{"formula": "TiPtSe4 (titanium platinum selenide)", "sg": "#10", "case": "lattice fixed to that of HfPtSe4", "xc": "LDA", "density of states within about 0.2 eV of the Fermi level [states/eV per atom]": 0.283}
{"formula": "HfTi3Si4", "sg": "Pm", "xc": "vdW-DF-cx", "formation energy [eV per atom]": -0.8}
{"formula": "FeNbTe4 (iron niobium telluride)", "sg": "#6", "xc": "RPBE", "density of states within about 0.4 eV of the Fermi level [states/eV per atom]": 0.678}
{"formula": "TiCo6Ge4Si2", "sg": "P-6m2", "xc": "PET-OMat-S (machine-learned potential)", "bulk modulus [GPa]": 179}